Q: What does RPBE give for Te substituting for Sb in Mg2Na2SbAs in Pmma, no. 51 (on 1 of 4 sublattice sites) (remark: doubtful: the moment doesn't fit the electron count, so bands are partly filled on this k-mesh)?
A: The net spin moment of the cell is 0.555 μB and the largest spin moment on one atom is 0.011 μB.

Task: estimate the r2SCAN result for Mo substituting for V in CaV2O6 in C2/m (16.7% Mo).
Answer: net spin moment of the cell 1 μB and largest spin moment on one atom 0.438 μB

Q: What does r2SCAN give for a neutral Cl vacancy in KO3Cl phase II in R3m (45-atom cell)?
A: The net spin moment of the cell is 1 μB and the largest spin moment on one atom is 0.299 μB.

Q: What does PBE give for Fe substituting for Si (site 2 of 2) in ZrHfSi2O8 in I-4m2, no. 119 (on 1 of 6 sublattice sites) (remark: doubtful)?
A: The net spin moment of the cell is 4 μB and the largest spin moment on one atom is 3.029 μB.

Task: estimate the LDA result for Bi substituting for Te (site 1 of 4) in ordered CdSe0.2Te0.8 in R3m, no. 160 (on 1 of 16 sublattice sites) (remark: doubtful: the moment doesn't fit the electron count, so bands are partly filled on this k-mesh).
Answer: net spin moment of the cell 0.581 μB and largest spin moment on one atom 0.285 μB

Task: estimate the PBEsol result for a neutral Ti vacancy in TiLi2O3 in Immm, no. 71 (calculated in a cell of 30 atoms).
Answer: net spin moment of the cell 4 μB and largest spin moment on one atom 0.439 μB

Task: estimate the SCC-DFTB (tight binding) result for a neutral Si vacancy in Si (calculated in a cell of 32 atoms).
Answer: net spin moment of the cell 0.000 μB and largest spin moment on one atom 0.000 μB

Task: estimate the PBEsol result for Ga substituting for C in LiC in Immm, no. 71 (-1.5% biaxial strain in the (100) plane, 1/16 doping) (remark: doubtful: the moment doesn't fit the electron count, so bands are partly filled on this k-mesh).
Answer: net spin moment of the cell 0.778 μB and largest spin moment on one atom 0.072 μB

Task: estimate the PBEsol result for Co substituting for Li in NbLiO3 in C2/m, no. 12 (on 1 of 6 sublattice sites).
Answer: net spin moment of the cell 2 μB and largest spin moment on one atom 2.031 μB

Task: estimate the PBE result for a neutral As vacancy (site 2 of 5) in ordered In0.2Ga0.8As in Cm, no. 8 (calculated in a cell of 30 atoms) (remark: doubtful: the moment doesn't fit the electron count, so bands are partly filled on this k-mesh).
Answer: net spin moment of the cell 0.778 μB and largest spin moment on one atom 0.052 μB

Q: What does LDA give for Si substituting for B in a sheet of BN (11.1% Si)?
A: The net spin moment of the cell is 1 μB and the largest spin moment on one atom is 0.756 μB.

Q: What does r2SCAN give for a neutral H interstitial in Ca3GeO in Imma (30-atom cell) (remark: doubtful)?
A: The net spin moment of the cell is 0.259 μB and the largest spin moment on one atom is 0.030 μB.